Task: estimate the r2SCAN with semicore states result for an O atom (bonded to 2 In and 1 Zn at 1.92 to 2.06 Å) in low-density amorphous InGaZnO₄ (4.75 g/cm³) (defect-free, melt-quenched sample 1) (remark: such values missed their lab check; a learned potential made the glass).
Answer: oxygen-17 quadrupolar coupling C_Q 4.92 MHz